Q: What does r²SCAN give for a (110) slab of Al2GaP3 [Cmc21] (7.6 Å film)?
A: The valence band maximum below the vacuum level is 5.96 eV.

Q: What does r²SCAN give for Cd substituting for Ga in VRh3Ga2 [P4/mmm] (1 in 8)?
A: The energy of substitution is 1.35 eV.

Task: estimate the HISS result for YSc4Pd5 [P4/mmm].
Answer: calculated Eg 0.00 eV

Task: estimate the r²SCAN result for the neutral Mg vacancy (V(Mg)) (5-fold site) in RhMg4Ca [Pmma] (24-atom cell).
Answer: density of electronic states g(E) within roughly 0.4 eV on either side of the Fermi level 0.502 states/eV per atom

Q: What does HSE06 give for the (010) surface of Y2PdCuAl4 [Amm2] (10.6 Å film)?
A: The work function φ is 4.03 eV.

Task: estimate the r²SCAN result for Al4In2PSb5 [Aem2].
Answer: V/N 29.6 Å³ per atom

Task: estimate the PBEsol result for a (10-10) slab of Al5ScN6 [P31m] (9.6 Å film).
Answer: specific surface energy 2.29 J/m^2

Task: estimate the r²SCAN result for a (010) slab of Li2KSb [Pmmn] (14.0 Å film).
Answer: CBM depth below vacuum 1.67 eV

Task: estimate the GAM result for a neutral N interstitial defect (N(i)) in ordered Ta0.5Nb0.5C [P-6m2] (32-atom cell).
Answer: density of electronic states g(E) within roughly 0.4 eV on either side of the Fermi level 0.347 states/eV per atom

Task: estimate the r²SCAN result for the neutral Ti vacancy (V(Ti)) (site 3 of 4) in Ti6NbZrSi8 [P2/m] (32-atom cell).
Answer: average outward breathing displacement of the defect's nearest neighbours -0.075 Å and largest host-atom relaxation distance 0.243 Å

Task: estimate the PBEsol result for a (110) slab of TlHgYMg [F-43m] (7.6 Å film).
Answer: calculated Eg 0.00 eV

Task: estimate the r2SCAN+rVV10 result for neutral antisite Se on the Pt sublattice (Se(Pt)) in PtTaSe2Te2 [P-3m1] (24-atom cell, from the pure elements).
Answer: E_form 1.94 eV